Calculated properties

formula & case & theory & remark & diffusion barrier of the Si vacancy along [001] [eV] \\
\hline
Si self-diffusion along the Σ5 (310)[001] symmetric tilt grain boundary in diamond-cubic Si & charge 0 & r2SCAN & not checked against measurements; not relaxed in its magnetic state; a lower path may exist & 1.67 \\